With PET-OMat-S (machine-learned potential), we obtain for HfFeAuSi₂ (I4̄m2, tetragonal) an elastic constant C11 of 115.4 GPa, an elastic constant C12 of 170.7 GPa, an elastic constant C13 of 113.1 GPa, an elastic constant C33 of 274.4 GPa and an elastic constant C44 of 49.85 GPa.
With PET-OMat-S (machine-learned potential), we obtain for Ti4Ir2Si3Ge (Cm) a transverse speed of sound in a polycrystal of 3.487 km/s and an elastic Debye temperature of 467.5 K.
With PET-MAD-S 1.6 (machine-learned potential), we obtain for MgCu2WN4 (I-42m) (+3% uniaxial strain along [100], other dimensions held) an energy relative to the unstrained cell of 6.680 meV/atom and a uniaxial stress, positive in tension of 5.910 GPa.
With DD-PBE0+SOC, we obtain for HfSn₃O₈ (P422, tetragonal) a computed smallest direct gap of 3.595 eV and a median energy of the optical transitions of 10.61 eV.
With SCAN, we obtain for ZrCu4Zn (F-43m) a density of states within about 0.2 eV of the Fermi level of 0.221 states/eV per atom.
Calculations on Zr3Si5C8 (P3m1) with DFT (r2SCAN) (remark: doubtful: the gap is so narrow that the bands may be inverted) yield a hole mass (harmonic mean over directions) of 0.194 m_e.
Calculations on Ti5Ir (Cmmm) with r²SCAN+D3(BJ)-ATM yield a computed band gap of 0.00 eV.
With DFT (LDA), we obtain for CoMoIrRh (Pmmm) a computed band gap of 0.00 eV.
Calculations on W2Ru5Ni (Amm2) (-1% biaxial strain in the (001) plane) with DFT (r2SCAN) yield a density of states within about 0.2 eV of the Fermi level of 0.616 states/eV per atom, an energy relative to the unstrained cell of 5.292 meV/atom and a mean in-plane stress, positive in tension of -6.341 GPa.
With DFT (r2SCAN), we obtain for BeHg₄Se₅ (I4̄, tetragonal) ((100) biaxial strain, ε = -0.8%) an energy relative to the unstrained cell of 0.671 meV/atom and a mean in-plane stress, positive in tension of -0.495 GPa.
With hybrid DFT (HSE06), we obtain for SrScAg2Ga2 (P-3m1) a density of states within about 0.2 eV of the Fermi level of 0.362 states/eV per atom.
Calculations on CrPSiO (Pmc2₁, orthorhombic) (spiral order, spins rotating in 90° steps) with hybrid DFT (HSE06) yield a net moment of 0.00 μB/atom.
Calculations on Pb₂CdBeS₄ (P3m1, trigonal) with r²SCAN+rVV10 yield a mean electron mass of 1.00 m_e.
Calculations on hexagonal SrNiO₃ (P6₃/mmc, hexagonal) (uniaxial strain ∥ [11̄00]: +1.5%) with HISS (remark: doubtful) yield a mean electron mass of 1.30 m_e.
With r²SCAN+rVV10, we obtain for W₂Mo₂SeTe₇ (Cm, monoclinic) a volume of 25.2 Å³/atom.
Calculations on FeSbO4 (I41/a) (at 6 GPa) with TASK yield a largest spin moment on one atom of 4.229 μB.
With PBEsol+DMFT, we obtain for Sc₄IrCoPt₂ (R3̄m, rhombohedral) (keeping the Sc₄IrCoNi₂ lattice) a largest lasting moment of a d shell in the paramagnet of 0.573 μB, a largest instantaneous moment of a d shell of 1.473 μB and a mass enhancement of the quasiparticles of 1.431.
With hybrid DFT (HSE06), we obtain for Nb8Ni3Pt (C2/m) a density of states within about 0.4 eV of the Fermi level of 0.626 states/eV per atom.
Calculations on GeSiO4 (Fdd2) (-1.5% uniaxial strain along [001]) with r²SCAN0 yield a computed smallest direct gap of 7.613 eV.
Calculations on SnZnGe₂O₆ (R3, rhombohedral) (58% unlike-species pairs, R3 ordering) with SevenNet-l3i5 (machine-learned potential) yield a volume of 11.5 Å³/atom.
Calculations on IrCoCu₂Al₆ (P3m1, trigonal) with WC yield a density of states within about 0.2 eV of the Fermi level of 0.245 states/eV per atom.
With PET-OMAD-S (machine-learned potential), we obtain for PtNb2S6 (P1) (remark: doubtful: it includes the strain energy of another functional's geometry) an energy of formation of -0.82 eV/atom.
With PET-OMat-S (machine-learned potential), we obtain for Co₃CuO (Pm3̄m, cubic) (remark: without LO-TO splitting) a top optical phonon of 477 cm-1.
Calculations on Ca₂CoAu₃ (C2/m, monoclinic) with HISS yield a net moment of 0.00 μB/atom.
Calculations on BaIn₂SnO₆ (R3̄, rhombohedral) (keeping the SrIn₂SnO₆ lattice) with DSH yield a computed smallest direct gap of 5.672 eV.
With rev-vdW-DF2, we obtain for TiAg (Pm-3m) a computed band gap of 0.00 eV.
With hybrid DFT (HSE06), we obtain for Gd₂CN₂O₂ (P3̄m1, trigonal) ((0001) biaxial strain, ε = +0.75%) a net moment of 2.00 μB/atom.
With DFT (PBEsol), we obtain for Ni₂Co₃RuSi₄ (C2/m, monoclinic) a density of states within about 0.4 eV of the Fermi level of 0.623 states/eV per atom and an energy relative to the P2/m order of -12.07 meV/atom.
With DFT (r2SCAN), we obtain for PbZrO3 (P21/m) (remark: doubtful) a hole mass (harmonic mean over directions) of 1.353 m_e.
Calculations on HP1-SiS₂ (shear strain of +2.4% between the [010] and [100] directions) with N12-SX yield a mean electron mass of 0.64 m_e.
Calculations on Na₂Se (P6₃/mmc, hexagonal) with DFT (PBEsol) yield an elastic Debye temperature of 199.4 K.
Calculations on KUF₆ (R3̄, rhombohedral) with hybrid DFT (HSE06) yield a net moment of 0.12 μB/atom.